Simulation summary

crystal, space group, functional, result
Ti8RhCu3, "P4/mmm, no. 123", r²SCAN, width of the photon-energy range with hyperbolic dispersion 0.00 eV; avg. Im ε_inter for λ from 800 to 2500 nm 43
ThRuAsN, "P4/nmm, no. 129", r²SCAN, minimum Th–N interatomic distance 2.35 Å; minimum Ru–As interatomic distance 2.42 Å
Ca4Ni3C4N, C2/m, r²SCAN, EFG tensor eigenvalue Vzz for N 1.15 ×10²¹ V/m²; ηQ(N) 0.47; N quadrupolar coupling constant CQ (absolute value) 0.569 MHz; max. NQR freq. (N) 0.493 MHz
KZn4SbO7, "P63mc, no. 186", r²SCAN, hydrostatic pressure coefficient of the energy gap 36.7 meV/GPa; calculated dE_g/d ln V -5.45 eV; calculated change in the smallest direct energy gap per unit volumetric strain -5.44 eV; B 149 GPa
Sc6BiSb5, C2/m, r2SCAN+rVV10, V/N 25.4 Å^3/atom
PbVF5, "I4/m, no. 87", r2SCAN+U, fully spin-polarised energy range at the top of the valence band 0.00 eV; spin splitting between the conduction band edges 0.64 eV
Cd4TeSe3, "Pmm2, no. 25", r2SCAN+rVV10, hydrostatic pressure coefficient of the energy gap 43.1 meV/GPa; calculated dE_g/d ln V -2.18 eV; calculated change in the smallest direct energy gap per unit volumetric strain -2.18 eV; B 50.7 GPa
MgCrRh2, "P4/mmm, no. 123", r²SCAN, formation energy -0.33 eV/atom
BaCa3Se4, "P4/mmm, no. 123", r2SCAN+rVV10, formation energy relative to the convex hull 78 meV per atom; cohesion energy 4.73 eV/atom; ρ_calc 4.13 g cm⁻³
PbAlIrO6, "P-31c, no. 163", r²SCAN, magnetic moment 0.00 Bohr magnetons per atom
Li2ZnSe2, "P3m1, no. 156", r2SCAN+rVV10, electron effective mass mn* (density of states) 0.17 mₑ; electron effective density of states (Nc) at 300 K 1.8e+18 cm⁻³; CB1–CB2 separation 2.88 eV; hole effective mass mh* 0.73 mₑ; valence-band density-of-states effective mass 1.0 mₑ; effective valence band density of states (300 K) 2.6e+19 cm⁻³
BiCuSnSe3, "P21/m, no. 11", r2SCAN+rVV10, splitting of the top two valence bands 0.28 eV